the dissociation of adsorbed NbI into adsorbed Nb and I on Si-terminated NbSi2(10-12) was studied in rev-vdW-DF2, where its breaking Nb-I bond distance at the TS equals 3.80 Å, its ν‡ (magnitude of the imaginary frequency, fixed slab) equals 17 cm^-1, its Bader charge on the adsorbate in the transition state (net) equals 0.26 e and its change in forward activation energy on including zero-point energy equals -0.01 eV.